r2SCAN meta-GGA gives intermetallic Pd2Al13 (No. 87) a photon-energy span of the hyperbolic band of 0.00 eV, a chroma of 1, a L* colour parameter of 92, an a* value of 0.00, a CIE b* of 1 and a minimum principal-axis plasma energy ħω_p,min of 6.16 eV.

r2SCAN meta-GGA predicts that TiW7 (P4/mmm) has a photon-energy span of the hyperbolic band of 0.00 eV, a chroma of 4, a L* colour parameter of 79, an a* value of 2, a CIE b* of 4 and a minimum principal-axis plasma energy ħω_p,min of 6.02 eV.

r2SCAN meta-GGA gives maslovite (BiPtTe) a photon-energy span of the hyperbolic band of 0.00 eV, a chroma of 4, a L* colour parameter of 78, an a* value of 2, a CIE b* of -3 and a minimum principal-axis plasma energy ħω_p,min of 3.85 eV.

r2SCAN meta-GGA gives HfNb2C3 (P-3m1) a photon-energy span of the hyperbolic band of 0.00 eV, a chroma of 8, a L* colour parameter of 64, an a* value of 8, a CIE b* of 0.0 and a minimum principal-axis plasma energy ħω_p,min of 4.82 eV.

r2SCAN meta-GGA predicts that Th2OsBr2 (thorium osmium bromide) (No. 166) has a photon-energy span of the hyperbolic band of 0.04 eV, a chroma of 7, a L* colour parameter of 65, an a* value of -6, a CIE b* of 3 and a minimum principal-axis plasma energy ħω_p,min of 0.17 eV.

r2SCAN meta-GGA predicts that TiNb5C5 (titanium niobium carbide) (No. 12) has a photon-energy span of the hyperbolic band of 0.00 eV, a chroma of 5, a L* colour parameter of 77, an a* value of -2, a CIE b* of 5 and a minimum principal-axis plasma energy ħω_p,min of 3.14 eV.

r2SCAN meta-GGA gives intermetallic Fe4Pd5 (No. 139) a photon-energy span of the hyperbolic band of 0.00 eV, a chroma of 1, a L* colour parameter of 83, an a* value of 0.00, a CIE b* of 1 and a minimum principal-axis plasma energy ħω_p,min of 5.68 eV.

r2SCAN meta-GGA gives Ti7TaC8 (titanium tantalum carbide) (No. 225) a photon-energy span of the hyperbolic band of 0.00 eV, a chroma of 2, a L* colour parameter of 73, an a* value of 2, a CIE b* of -2 and a minimum principal-axis plasma energy ħω_p,min of 4.50 eV.

r2SCAN meta-GGA gives YS (yttrium sulfide) (No. 221) a photon-energy span of the hyperbolic band of 0.00 eV, a chroma of 13, a L* colour parameter of 50, an a* value of 9, a CIE b* of 9 and a minimum principal-axis plasma energy ħω_p,min of 4.61 eV.

r2SCAN+rVV10 predicts that InSbS2 (No. 166) has a photon-energy span of the hyperbolic band of 1.05 eV, a chroma of 7, a L* colour parameter of 72, an a* value of -4, a CIE b* of 6 and a minimum principal-axis plasma energy ħω_p,min of 1.16 eV.

r2SCAN+rVV10 predicts that intermetallic Li3YIn4 (No. 229) has a photon-energy span of the hyperbolic band of 0.00 eV, a chroma of 5, a L* colour parameter of 88, an a* value of -3, a CIE b* of 3 and a minimum principal-axis plasma energy ħω_p,min of 4.01 eV.

r2SCAN meta-GGA predicts that Zr2ZnN (zirconium zinc nitride) (No. 194) has a photon-energy span of the hyperbolic band of 0.02 eV, a chroma of 4, a L* colour parameter of 75.4, an a* value of 3, a CIE b* of -3 and a minimum principal-axis plasma energy ħω_p,min of 2.80 eV.

r2SCAN+rVV10 predicts that HgGeS (No. 59) has a photon-energy span of the hyperbolic band of 0.00 eV, a chroma of 3, a L* colour parameter of 78, an a* value of -2, a CIE b* of -3 and a solar absorptance αs (flat surface) of 52 %.

r2SCAN meta-GGA predicts that Ta3In (P4/mmm) has a photon-energy span of the hyperbolic band of 0.00 eV, a chroma of 4, a L* colour parameter of 76, an a* value of 4, a CIE b* of -1 and a minimum principal-axis plasma energy ħω_p,min of 3.09 eV.

r2SCAN meta-GGA predicts that ZrGe2 (Cmcm) has a photon-energy span of the hyperbolic band of 0.00 eV, a chroma of 2, a L* colour parameter of 79, an a* value of 1, a CIE b* of 1 and a minimum principal-axis plasma energy ħω_p,min of 2.14 eV.

r2SCAN meta-GGA predicts that B2 NiAl has a photon-energy span of the hyperbolic band of 0.00 eV, a chroma of 17, a L* colour parameter of 65.5, an a* value of 2, a CIE b* of -17 and a minimum principal-axis plasma energy ħω_p,min of 7.31 eV.